Within rev-vdW-DF2, cyclic C(CH2CH3)CH2CH2CH2CH adsorbed on the Ni(111) surface (remark: this method missed its lab check on binding energies) is found to have a Gibbs adsorption energy within the harmonic approximation at 200 °C and 10 Pa of 0.23 eV, a Gibbs adsorption energy within the harmonic approximation at 300 °C and 10 Pa of 0.52 eV and a Gibbs adsorption energy within the harmonic approximation at 400 °C and 10 Pa of 0.80 eV.
Within r²SCAN+rVV10, the reaction MoCl5 → MoCl4* + Cl* at a full inhibitor layer of ethanol (bound by EtOH → C2H5O* + ½ H2; 4.7 per nm²) on Cu(111) (clean surface) (surface cell area 1.48 nm²) (remark: not checked against measurements; an unconfirmed saddle; the inhibitors move aside, over an unknown barrier) is found to have an energy of the transition state with respect to the separated reactants of -2.84 eV, a ΔE‡ (from the adsorbed state) of 0.46 eV and an inhibitor-induced shift in transition-state energy (inhibited minus uninhibited surface, each at its best site) of 0.73 eV.
The removal of one surface atom as ZnF2(g) on HF-adsorbed fluorinated wurtzite ZnO(0001) (7.4 HF/nm² on a surface with 5.6 bridging F/nm²) (1.08 nm² supercell) was studied in RPBE//r²SCAN+rVV10 (remark: not checked against measurements; a rebuilt layer, which a real surface needn't reach; an upper bound; the polar slab has an unscreened field), where its lowest removal energy found among the sites, with any ligands supplied by the surface equals 1.47 eV.
Within DFT (r2SCAN), an O atom (neighbours Ga at 1.84 Å (which has 4 O), Ga at 1.88 Å (3 O), In at 2.16 Å (5 O); 2.53 Å from the defect) at an O vacancy holding one H (charge 0; as H on metal; the missing O was bonded to 2 In and 1 Ga; nearest metals Ga at 1.8 Å, In at 2.2 Å, In at 2.4 Å, Ga at 3.3 Å and Zn at 3.3 Å) in low-density a-InGaZnO4 model with ρ = 4.75 g·cm⁻³ (remark: a learned potential made the glass; it may ionize in a larger cell; this form is never the stable one in HSE06) is found to have a N_s↑ − N_s↓ in the atom's PAW sphere of 0.019 electrons and a p-orbital spin population in the atom's PAW sphere of 0.044 electrons.
Within HSE06-D3(BJ)//r²SCAN+rVV10 with a ωB97M-V cluster correction, the etch step (*O)3SiF + HCl(g) + H2O(g) → (*O)2SiClF + *OH + H2O(g) (HCl breaking the Si-O back bond, with H2O as the proton's relay) on α-cristobalite SiO2(101) with 4.9 single silanols per nm² (1.63 nm² cell) (remark: r2SCAN+rVV10 missed its lab check on barriers; a better way to the gas may need less; a lower adsorbed state, with the proton already passed, may exist) is found to have an overall barrier height (greatest energy of any state above any preceding one, desorption steps included) of 1.80 eV.
the gas-phase dissociation AlH(nPr)⁺ → AlH + nPr⁺ (rearranged) was studied in ωB97M-V//ωB97X-D3(BJ) (remark: not checked against measurements), where its fragmentation energy at 0 K equals 2.63 eV.
Within rev-vdW-DF2, the reaction SiH* → H* + Si* on Ni/Si-terminated NiSi(010) (axes b < a < c) is found to have a Si-H bond length in the transition state (breaking bond) of 1.96 Å, a rigid-slab imaginary frequency at the first-order saddle point, given as a positive number of 67 cm^-1, a Bader charge on the adsorbate in the transition state (net) of -0.27 e and a zero-point energy correction to the forward activation energy of -0.03 eV.
the ligand-exchange pathway from SiH2I2 + Al(CH3)3 to SiHI2CH3 + AlH(CH3)2 in the gas phase was studied in transition-state theory with Eckart tunneling on r²SCAN-D4//ωB97X-D3(BJ) (remark: not checked against measurements), where its log10 of the high-pressure-limit rate constant (cm³ molecule⁻¹ s⁻¹) at 100 °C equals -23.4, its log10 of the high-pressure-limit rate constant (cm³ molecule⁻¹ s⁻¹) at 200 °C equals -21.7, its log10 of the high-pressure-limit rate constant (cm³ molecule⁻¹ s⁻¹) at 300 °C equals -20.6 and its log10 of the high-pressure-limit rate constant (cm³ molecule⁻¹ s⁻¹) at 400 °C equals -19.8.
The O atom (of those within 4 Å) whose 1s level changes most at an O vacancy holding one H (charge -1; with two electrons trapped on metals) in In-Ga-Zn oxide (amorphous, 4:2:3 metal atomic ratio) was studied in HSE06 ΔSCF on r²SCAN geometries (remark: not checked against measurements; a learned potential made the glass; without the cell's charged background, about 0.2 eV higher per unit of positive charge; most sites may ionize in a larger cell; some sites include a lasting rearrangement of the glass; most sites are probably less stable than at charge +1), where its mean O 1s core-level binding-energy shift over 15 sites (relative to the O mean in the defect-free film) equals -0.59 eV, its O 1s core-level binding energy shift relative to the O average in the defect-free film (minimum over 15 sites) equals -1.75 eV and its O 1s BE shift vs. the defect-free film's O mean (highest of 15 sites) equals 0.59 eV.
The complex formed by substitutional O on the C site and a C-on-Si antisite (O_{C}–C_{Si}) in 4H-carborundum (4H polytype, charge +2, Cs symmetry, local vibrational mode: the highest of 2) was studied in DFT (r2SCAN), where its Δω_harm (¹²C→¹³C at defect C) equals -20.4 cm^-1.
gaseous SiMe3(iPr) (name: isopropyltrimethylsilane) was studied in binary-encounter-Bethe (BEB) theory on Hartree-Fock orbitals with an ωB97M-V threshold (remark: not checked against measurements), where its ionization rate constant K_iz for Maxwellian electrons at T_e = 2 eV equals 3.5e-16 m³/s, its ionization rate constant K_iz for Maxwellian electrons at T_e = 3 eV equals 3.2e-15 m³/s, its ionization rate constant K_iz for Maxwellian electrons at T_e = 5 eV equals 2.3e-14 m³/s and its ionization rate constant K_iz for Maxwellian electrons at T_e = 10 eV equals 1.3e-13 m³/s.
An N atom (in NH2; bonded to 2 H, and to 2 Ru of the surface) of the adsorbed product of the step NH3 → NH2* + H* (NH3 dissociates at a bond to H) on (2×2)-O/Ru(0001) (0.25 ML, hcp hollow) (at a coverage of 0.99/nm²) was studied in r²SCAN on r²SCAN+rVV10 geometries (remark: the product may have lower forms), where its N Bader charge (ground state) equals -1.17 e, its final-state Bader charge of N, including the core-hole charge equals -1.20 e and its core-hole-induced increase in the adsorbate's Bader electron count (overestimates CT) equals 0.63.
Within PBE0-D3(BJ)//ωB97X-D3(BJ), the gas-phase dissociative ionization e⁻ + Hf(SiMe3)(OMe)3 → Hf(OMe)3⁺ + SiMe3 + 2 e⁻ (remark: not checked against measurements) is found to have a thermochemical onset at 0 K of 8.69 eV.
Y/P co-doped tetragonal HfO2 (P42/nmc) with 9.38% Y and 9.38% P on the cation sites (σ = 0, single SQS configuration, Hf26Y3P3O64) was studied in r²SCAN+rVV10 (remark: the tetragonal cell is distorted, and is tetragonal only on average), where its effective coordination number (ECN) of O equals 2.8 and its average bond distance of O to its bonded neighbors equals 2.013 Å.
Within rev-vdW-DF2, the reaction Mo(N(CH3)2)4(g) + 2 CH3CH(CH3)OH(g) → Mo(s) + 2 CH3C(CH3)O(g) + 4 HN(CH3)2(g) (remark: this method missed its lab check, putting depositions too far uphill) is found to have a reaction energy (electronic) of -0.17 eV, a reaction Gibbs energy at 200 °C with all gaseous species at partial pressures of 1 bar of -2.67 eV, a reaction Gibbs energy at 300 °C with all gaseous species at partial pressures of 1 bar of -3.16 eV and a reaction Gibbs energy at 400 °C with all gaseous species at partial pressures of 1 bar of -3.65 eV.
Within DFT-PBEsol, Ag_2 supported on CH3-passivated Si(111), every top-layer Si atom capped by a single CH3 (before reaction with the surface) (remark: the same calculation in r2SCAN+rVV10 missed its lab check; may include a change of the surface itself; the flat form may be barely stable, or a saddle) is found to have an energy of the heaped or upright form less the flat-lying form of -0.20 eV.
Sn substituting for Al at the Σ5 (310)[001] symmetric tilt grain boundary in CsCl-type RuAl (1.18 solute atoms per nm²) was studied in PBEsol + Landauer transport (remark: the same calculation in r2SCAN missed its lab check on pure metals' clean boundaries; may not be converged), where its additional specific resistance due to the solute equals 0.080 fΩ m², its resistance-area product equals 2.33 fΩ m², its ⟨R⟩, average electron reflection probability equals 75.4 % and its Landauer conductance per unit area equals 0.3234 ×10¹⁵ S/m².
Within DFT (r2SCAN), an O atom (bonded to 2 In and 2 Zn; 2.34 Å from the defect) at interstitial H (charge -1; as H on metal; nearest metals Zn at 1.6 Å, Zn at 1.7 Å, In at 2.7 Å, Zn at 2.7 Å and In at 2.8 Å) in amorphous indium zinc oxide with an atomic In:Zn ratio of 1:3 (remark: such values missed their lab check; a learned potential made the glass; usually not the lowest form at this charge) is found to have a C_Q (e²qQ/h) of ¹⁷O of 1.58 MHz and an electric field gradient asymmetry parameter of 0.20.
The etch step *NH + HF(g) → F (on 1 Ga) + *NH-H (HF splitting its H-F bond; once the site has reacted with 1 HF) on bare GaN(10-10) (0.99 nm² cell) was studied in HSE06-D3(BJ)//r²SCAN+rVV10, where its calculated band gap of the thin slab before the reaction step, including surface states equals 2.89 eV, its vacuum-referenced highest occupied eigenvalue of the slab prior to the step equals -6.82 eV, its lowest unoccupied orbital energy of the initial slab on the absolute vacuum scale equals -3.93 eV, its calculated HOMO–LUMO gap of the thin slab at the transition state, including surface states equals 2.85 eV and its calculated bandgap of the thin slab with surface states in the adsorbed-product configuration equals 2.94 eV.
Within DFT (r2SCAN), a Ga atom (bonded to 4 O at 1.83 to 1.89 Å) (the 3rd highest in coupling of 3 such) in In-Ga-Zn oxide (amorphous, 2:1:1 metal atomic ratio) (sample 6, generated by quenching, no defect introduced) (remark: such values missed their lab check; a learned potential made the glass) is found to have a nuclear quadrupole coupling constant C_Q of ⁷¹Ga of 9.8 MHz and an electric field gradient asymmetry parameter of 0.52.
The complex formed by a H interstitial defect and substitutional Mg on the Ga site (H_{i}–Mg_{Ga}) in monoclinic gallium sesquioxide (charge 0, on the Ga site with 6 O at 1.94 to 2.07 Å, atom: O with 2 Ga at 1.80 to 1.91 Å and 1 Mg at 2.00 Å, 2.0 Å from the defect) was studied in DFT (r2SCAN), where its net Bader charge on O in the ground state equals -1.35 e and its shift in the QTAIM atomic charge of O from its value in the defect-free crystal equals -0.05 e.
Within HSE06 on r²SCAN geometries, an O atom (bonded to 3 In and 1 Ga; 3.72 Å from the defect) at an O vacancy holding two H (charge +2; as one H on metal and a hydroxyl; the missing O was bonded to 2 In and 2 Zn; nearest metals In at 2.0 Å, Zn at 2.2 Å, In at 2.4 Å, Zn at 2.7 Å and Zn at 3.1 Å) in amorphous In-Ga-Zn oxide (In:Ga:Zn = 3:1:1) (remark: such values missed their lab check; a learned potential made the glass) is found to have a C_Q (e²qQ/h) of ¹⁷O of -1.66 MHz.
Within LAK, Ca3AuN (space group Pm-3m) (r2SCAN-optimized geometry) is found to have a G/A (ballistic) across (001) of 0.320 ×10¹⁵ S/m², a G/A (ballistic) across (110) of 0.377 ×10¹⁵ S/m² and a G/A (ballistic) across (111) of 0.407 ×10¹⁵ S/m².
An F atom (bonded to Al of the surface; accepting an H bond from N) of reacted XeF2 (split into Xe (with no bond to the surface), F (with no bond to the surface) and F (on Al)) on NH2-terminated AlN(0001) with NH3 replacing NH2 on one in four of the top Al atoms (at a coverage of 1.00/nm²) was studied in r²SCAN ΔSCF on r²SCAN+rVV10 geometries (remark: its lab check passed, but had no case like this; the slab has an unscreened polarization field; the slab's own field lowers the top's lines by roughly 0.55 eV against the substrate's; other products may be lower), where its F 1s BE (vs. E_vac of the adsorbate-free surface, one-point calibration to experiment) equals 688.81 eV.